First-principles data

r²SCAN gives the La3ZnSi3(001) surface [Imm2] a surface energy of 0.64 J/m².
r2SCAN+rVV10 gives the (111) surface plane of K2Te3 (dipotassium tritelluride) [Cmc2_1] a surface energy of 0.29 J/m².
r²SCAN predicts that the (10-11) surface of AlB2-type TiB2 [P6/mmm] has a surface energy of 3.24 J/m².
r²SCAN predicts that the (02-21) surface plane of MgHfO3 (magnesium hafnate) [R3c] has a surface energy of 1.99 J/m².
r2SCAN+rVV10 gives the (110) surface plane of POBr3 (phosphoryl tribromide) [Pnma] a surface energy of 0.14 J/m².
r2SCAN+rVV10 predicts that the In4Sb3Se(112) surface [I-42m] has a surface energy of 0.44 J/m².
r2SCAN+rVV10 predicts that the chalcopyrite copper gallium ditelluride(102) surface has a surface energy of 0.54 J/m².
r²SCAN predicts that the (110) surface plane of WGe2 (tungsten digermanide) [I4/mmm] has a surface energy of 1.85 J/m².
r2SCAN+rVV10 predicts that the zinc-blende calcium monoselenide(211) surface has a surface energy of 0.65 J/m².
r2SCAN+rVV10 gives the In4SnSe8(102) surface [P-4] (remark: may be polar) a surface energy of 0.59 J/m².
GGA-PBEsol gives the Sc3IrAl3Si2(21-30) surface [P-62m] a surface energy of 1.72 J/m².
r2SCAN+rVV10 gives the (100) surface plane of As2S3 (arsenious sulfide) [Pnma] a surface energy of 0.20 J/m².
r²SCAN predicts that the HgTl5Te2(021) surface [Pbam] has a surface energy of 0.23 J/m².
r2SCAN+rVV10 gives the BiAlTeCl4(001) surface [I-4] a surface energy of 0.18 J/m².
r²SCAN predicts that the (10-12) surface of Na2SO3 [P-3] has a surface energy of 0.43 J/m².
r2SCAN+rVV10 predicts that the Mg2Cd3TeS4(100) surface [I-4m2] has a surface energy of 0.57 J/m².